{"compound": "rhombohedral intermetallic Ta7Fe6", "space_group": "R-3m", "system": "+0.8% biaxial strain in the (0001) plane", "method": "GGA-PBEsol", "V/N [Å³ per atom]": 14.2}